Calculations on CuGaSiSe4 (#5) with DFT (r2SCAN) yield a volume per atom of 23.3 Å3/atom.

With DFT (r2SCAN), we obtain for Tl6WO12 (#148) a volume per atom of 13.7 Å3/atom.

With DFT (LDA), we obtain for ordered Sn0.25Ge0.75Te (#47) a volume per atom of 27.0 Å3/atom.

Calculations on AsOF (#9) (at 8 GPa) with r²SCAN+D3(BJ) yield a volume per atom of 12.6 Å3/atom.